First-principles data

monoclinic TiEuO$_{3}$Cl in C2/m (at T = 600 K) was studied in DFT (r2SCAN), where its median group velocity of heat-carrying phonons along the direction of lowest thermal conductivity equals 1.5 km s⁻¹ and its median phonon lifetime (heat-carrying modes, minimum-κ direction) equals 4.6 ps.

Conduction electrons in orthorhombic RhAgGeS$_{4}$ in Imma was studied in HSE06 + SOC, where its S at carrier concentration 1e+18 cm⁻³ and T = 900 K equals -612 μV/K, its S at carrier concentration 1e+19 cm⁻³ and T = 900 K equals -416 μV/K, its S at carrier concentration 1e+20 cm⁻³ and T = 900 K equals -240 μV/K and its S at carrier concentration 1e+21 cm⁻³ and T = 900 K equals -125 μV/K.

P-type conduction in tetragonal RhTbSi$_{3}$ in I4mm was studied in r2SCAN + SOC (remark: The undoped crystal's own electrons and holes change the coefficient by 10 μV/K or more up to 10²¹ per cm³ at 300 K, up to 10²¹ at 600 K and up to 10²¹ at 900 K, and the second set's often at heavier doping and lower temperature too. Those values hang on the overlap, and on giving electrons and holes the same relaxation time. In the DFT code and without spin-orbit coupling, HSE06 gives these bands no gap), where its S at carrier concentration 1e+18 cm⁻³ and T = 300 K equals 3 μV/K, its S at carrier concentration 1e+19 cm⁻³ and T = 300 K equals 3 μV/K, its S at carrier concentration 1e+20 cm⁻³ and T = 300 K equals 3 μV/K and its S at carrier concentration 1e+21 cm⁻³ and T = 300 K equals 2 μV/K.

Conduction electrons in monoclinic Bi$_{2}$Sr$_{2}$O$_{2}$Te$_{3}$ in C2/m was studied in r2SCAN + SOC (remark: The undoped crystal's own electrons and holes change the coefficient by 10 μV/K or more up to 10¹⁸ per cm³ at 600 K and up to 10¹⁹ at 900 K, and the second set's often at heavier doping and lower temperature too. Those values, of which some even have their sign reversed, hang on the gap, and on giving electrons and holes the same relaxation time. r2SCAN usually makes a gap too narrow. HSE06 gives these bands a gap of 0.84 eV), where its S at carrier concentration 1e+18 cm⁻³ and T = 900 K equals 34 μV/K, its S at carrier concentration 1e+19 cm⁻³ and T = 900 K equals -453 μV/K, its S at carrier concentration 1e+20 cm⁻³ and T = 900 K equals -340 μV/K and its S at carrier concentration 1e+21 cm⁻³ and T = 900 K equals -149 μV/K.

The I 3d5/2 core level of triclinic C$_{14}$H$_{18}$Ag$_{2}$I$_{4}$N$_{2}$ in P$\bar{1}$ was studied in hybrid DFT (HSE06), where its core-level binding energy referenced to the VBM equals 614.76 eV.

L12 Ga$_{3}$Lu was studied in DFT (r2SCAN), where its phonon cutoff energy equals 24 meV.

Within DFT (r2SCAN), α-Zn$_{2}$BaAs$_{2}$ in Pnma is found to have an ε$_{s}$ of 22.7.

Within DFT (r2SCAN), triclinic yttrium borate (YBO$_{3}$) in P$\bar{1}$ (at T = 600 K) is found to have a phonon thermal conductivity along the a axis of 2.2 W/(m·K), a κ$_{L}$,b of 2.3 W/(m·K) and a c-axis lattice thermal conductivity of 2.1 W/(m·K).

hexagonal Bi$_{2}$Mn$_{2}$Ba$_{2}$O in P6$_{3}$/mmc was studied in r2SCAN+rVV10, where its average phonon frequency equals 144 1/cm, its Debye temperature Θ$_{D}$ based on the mean phonon frequency ⟨ω⟩ equals 275 K, its largest phonon band gap equals 267 1/cm, its zero-point energy (ZPE) equals 26.7 meV atom⁻¹ and its constant-volume specific heat (Cv, 298 K) equals 0.201 J/g·K.

Within DFT (r2SCAN), monoclinic CuBS$_{2}$ in P2$_{1}$ (remark: signs depend on the cell's orientation) is found to have an ionic contribution to the Pockels coefficient r$_{61}$ of 0.28 pm/V, an ionic contribution to the Pockels coefficient r$_{12}$ of 0.52 pm/V, an ionic contribution to the Pockels coefficient r$_{22}$ of 0.41 pm/V, an ionic contribution to the Pockels coefficient r$_{43}$ of -0.26 pm/V, an ionic contribution to the Pockels coefficient r$_{63}$ of 0.83 pm/V and an ionic contribution to the Pockels coefficient r$_{32}$ of 0.31 pm/V.

Electrons in CuAlSnSe4 in I-4 was studied in r2SCAN + SOC (remark: The undoped crystal's own electrons and holes change the coefficient by 10 μV/K or more up to 10¹⁸ per cm³ at 900 K, and the second set's often at heavier doping and lower temperature too. Those values hang on the gap, and on giving electrons and holes the same relaxation time. r2SCAN usually makes a gap too narrow. HSE06 gives these bands a gap of 1.52 eV), where its maximum power factor divided by relaxation time at 300 K equals 7.0 ×10¹⁰ W/(m K² s), its maximum power factor divided by relaxation time at 600 K equals 21 ×10¹⁰ W/(m K² s) and its maximum power factor divided by relaxation time at 900 K equals 36 ×10¹⁰ W/(m K² s).

chalcopyrite AlGaP$_{2}$ was studied in DFT (r2SCAN), where its square root of the per-axis mean-square displacement (MSD) of Ga at 298 K equals 0.084 Å, its square root of the per-axis mean-square displacement (MSD) of Al at 298 K equals 0.083 Å and its square root of the per-axis mean-square displacement (MSD) of P at 298 K equals 0.079 Å.

Within DFT (r2SCAN), tetragonal Au$_{2}$CaF$_{8}$ in I422 is found to have a longitudinal e$_{max}$ of 0.00 C/m2, a maximum longitudinal piezoelectric coefficient d$_{33}$* of 0.0 pC/N, a largest shear piezoelectric modulus d of 0.4 pC/N, a magnitude of the hydrostatic piezoelectric coefficient d$_{h}$ of 0.0 pC/N, a maximum longitudinal piezoelectric voltage coefficient of 0.0 mV m/N and a maximum k_t² of 0.0 %.

Within r2SCAN+rVV10 and r2SCAN, orthorhombic InBa$_{3}$As$_{3}$ in Pnma is found to have a ν of the strongest IR band of 132 1/cm, a highest infrared intensity among the vibrational modes of 391 km/mol, a total integrated IR intensity of 1789 km/mol and a highest infrared-active longitudinal optical mode frequency of 207 1/cm.

Within DFT (r2SCAN), Sm2ReO5 in P4/n (at 300 K) is found to have a third-order force as a percentage of the second-order force for classical thermal displacements of 15, a percentage contribution of four-phonon processes to the scattering of heat-carrying phonons of 5 and a tunnelling contribution as a percentage of thermal conductivity of 10.

monoclinic CuLiO$_{2}$ in C2/m was studied in DFT (r2SCAN), where its formation enthalpy equals -1.25 eV per atom.